DFT results

germanium telluride, two-dimensional crystal; HSE06; IP 4.23 eV
Sn$_{2}$GeS$_{2}$Se$_{4}$, neutral missing S atom (next to 2 Ge and 1 Sn) in a sheet, 27-atom supercell; LDA (remark: doubtful); IP 5.66 eV
SiGe$_{2}$N$_{4}$ (space group P2$_{1}$/m, no. 11), (010) surface plane, 7.6 Å thin film; LDA; IP 6.17 eV
1T-hafnium diselenide (space group P$\bar{3}$m1, no. 164), two-dimensional crystal, 2L; LDA; IP 5.55 eV
silicon nitride, (0001) thin film, ≈7-Å-thick layer; LDA; IP 6.05 eV
indium phosphide, (110) thin film, thickness ≈ 8 Å, N substituted for the outermost P; HSE06@PBE; IP 5.36 eV
MgCd$_{2}$Zn$_{3}$O$_{6}$ (space group P31m, no. 157), (10$\bar{1}$0) surface plane, 10.2 Å thin film; r2SCAN; IP 5.86 eV
Hf4ZrSe10 (space group C2/m), sheet, 2 layers; LDA; IP 5.88 eV
ordered ZnS$_{0.5}$Se$_{0.5}$ (space group R3m, no. 160), (11$\bar{2}$0) surface plane, 7.9 Å thin film; PBE; IP 5.90 eV
ordered In$_{0.5}$Al$_{0.5}$Sb$_{0.5}$As$_{0.5}$ (space group P3m1, no. 156), (11$\bar{2}$0) surface plane, 15.3 Å thin film; r2SCAN+D3(BJ)-ATM; IP 5.08 eV
In$_{2}$AlNP$_{2}$ (space group P3m1, no. 156), (11$\bar{2}$0) surface plane, 3.8 Å thin film; RPBE; IP 5.47 eV
Sr-122 (space group I4/mmm, no. 139), (101) surface plane, 3.8 Å thin film; PBEsol (remark: doubtful); IP 4.46 eV
ordered GeS$_{0.5}$Te$_{0.5}$ (space group Cm, no. 8), (010) surface plane, 8.0 Å thin film; PBEsol; IP 4.85 eV
β-Ga2O3 (space group C2/m), (100) surface, 18.2 Å film; WC; IP 7.09 eV
Al2AsSb (space group R3m), (11-20) surface, 4.2 Å film; PBE; IP 5.37 eV
In2TeSe (space group Cm), sheet, 1 layer; PBE+D3(BJ) (remark: doubtful); IP 5.61 eV